formula & space group & functional & result \\
\hline
MnScInS4 & Imma, No. 74 & r²SCAN & C44 37.7 GPa; C55 37.6 GPa; C66 16.9 GPa \\
Sc3Te4 & Cmmm & r2SCAN+rVV10 & C11 86.8 GPa; C12 19.5 GPa; C13 42.1 GPa; C22 134 GPa; C23 17.0 GPa; C33 99.1 GPa \\
Y4RhSe3 & Cmmm & r²SCAN & C44 32.5 GPa; C55 63.7 GPa; C66 29.9 GPa \\
GeV4Se4S4 & F-43m & r²SCAN & C11 91.9 GPa; C12 33.1 GPa; C44 44.8 GPa \\
In3WO7 & P1, No. 1 & r2SCAN+U & C11 254 GPa; C12 127 GPa; C13 135 GPa; C22 247 GPa; C23 128 GPa; C33 295 GPa \\
LaBN2 & P-1, No. 2 & r²SCAN & C45 16.4 GPa; C46 -1.5 GPa; C56 -0.5 GPa \\
LaPd2SnSb & P4/nmm, No. 129 & r²SCAN & C11 147 GPa; C12 63.5 GPa; C13 88.6 GPa; C33 137 GPa; C66 32.8 GPa \\
Ba4CuAu3 & Pmm2, No. 25 & r²SCAN & C11 48.0 GPa; C12 26.6 GPa; C13 19.4 GPa; C22 46.6 GPa; C23 22.8 GPa; C33 35.5 GPa \\
KH3P2O6 & P21/c & r²SCAN & C46 2.3 GPa \\
Y2W2O9 & P2_1/c, No. 14 & r²SCAN & C46 1.3 GPa \\
K2SnCl6 & P2_1/c, No. 14 & r2SCAN+rVV10 & C46 1.7 GPa \\
Na3PtH4 & Cmcm, No. 63 & r²SCAN & C11 47.3 GPa; C12 16.5 GPa; C13 13.9 GPa; C22 53.2 GPa; C23 6.2 GPa; C33 59.5 GPa \\
MnGe & C2/m, No. 12 & r²SCAN & C46 -2.1 GPa \\
Ca5As2OS & Cmc21 & r²SCAN & C11 103 GPa; C12 34.3 GPa; C13 27.4 GPa; C22 65.8 GPa; C23 29.5 GPa; C33 50.8 GPa \\
ScAu6In & C2/m, No. 12 & r²SCAN & C11 180 GPa; C12 119 GPa; C13 103 GPa; C22 155 GPa; C23 118 GPa; C33 152 GPa \\
Ni2Zn2Al & Imma, No. 74 & r²SCAN & C44 50.3 GPa; C55 37.3 GPa; C66 92.3 GPa \\
Sc4ZrCo5 & P4/mmm & r²SCAN & C11 210 GPa; C12 58.6 GPa; C13 56.1 GPa; C33 203 GPa; C44 62.2 GPa; C66 63.4 GPa \\
Hg3ZrS2Cl6 & P2_1/c, No. 14 & r2SCAN+rVV10 & C44 12.1 GPa; C55 12.3 GPa; C66 15.4 GPa; C15 -4.3 GPa; C25 -8.3 GPa; C35 2.1 GPa \\
GdRu2SiC & Cmcm, No. 63 & r²SCAN & C11 250 GPa; C12 145 GPa; C13 141 GPa; C22 363 GPa; C23 125 GPa; C33 313 GPa \\
BiInO3 & C2/c, No. 15 & r²SCAN & C44 35.1 GPa; C55 47.6 GPa; C66 45.7 GPa; C15 10.0 GPa; C25 2.6 GPa; C35 -3.1 GPa \\
Y2ZnTiO6 & P2_1/c, No. 14 & r²SCAN & C11 296 GPa; C12 135 GPa; C13 127 GPa; C22 312 GPa; C23 153 GPa; C33 240 GPa \\
Cr2HfS4 & C2/m, No. 12 & r²SCAN & C44 18.2 GPa; C55 50.7 GPa; C66 49.5 GPa; C15 0.0 GPa; C25 -0.5 GPa; C35 19.9 GPa \\
V5W2Mo4 & C2/m & r²SCAN & C44 65.2 GPa; C55 69.8 GPa; C66 61.6 GPa; C15 -24.7 GPa; C25 -1.2 GPa; C35 24.4 GPa \\
MgSb2O2(PO4)2 & P1, No. 1 & r²SCAN & C24 25.3 GPa; C25 3.0 GPa; C26 8.0 GPa; C34 7.1 GPa; C35 0.0 GPa; C36 2.0 GPa \\